DFT results

Crystal & Space group & Case & Functional & Remark & Result \\
\hline
NpIrSn & P-62m & - & TM & - & average DOS within approximately ±0.4 eV of the Fermi level 1.113 states/eV per atom; spin polarization around the Fermi energy 70.43 %; largest local magnetic moment (spin contribution) 3.328 Bohr magnetons \\
Pt-Au-Al compound PtAuAl4 & P4/mmm & v_{Au}^× center, periodic cell with 24 atoms & MS-B86bl & - & average DOS within approximately ±0.4 eV of the Fermi level 0.390 states/eV per atom \\
6R-TaSe2 & R3m & Al substituting for Ta (site 1 of 2), 1 in 8 & SOGGA & doubtful: the cells may differ in a second way, such as a distortion that only some of them made, so their differences needn't come from the stated change & average DOS within approximately ±0.4 eV of the Fermi level 0.469 states/eV per atom \\
K2NbSnO6 & Fm-3m & Ga substituting for Sn, 1 in 4 & HISS & - & average DOS within approximately ±0.4 eV of the Fermi level 0.447 states/eV per atom \\